formula & system & theory & remark & segregation energy relative to a substitutional site in bulk Cu (negative = favorable segregation) [eV] \\
\hline
In segregant at the Σ11 (332)[1$\bar{1}$0] STGB in fcc Cu & solute swapped for a Cu atom 1.4 Å from the plane of the boundary, one per 1.20 nm² of boundary area & DFT-r2SCAN & this method missed its lab check & -0.16 \\